r2SCAN gives a free-standing 2D crystal of V2CS2 (P-3m1) (1-layer slab) a work function of 5.60 eV.
LDA gives a (10-10) slab of Nb6CN2 (approximately 9 Å thick, indexed in the ordered unit cell, with Ti on the outermost Nb sites) a work function of 3.28 eV.
PBEsol gives a (10-10) slab of TiCu2 (thickness: approx. 7 Å) a work function of 4.87 eV.
HSE06 predicts that the (010) face of La6GeTe5 (C2/m) (20.2 Å thick film) has a work function of 2.76 eV.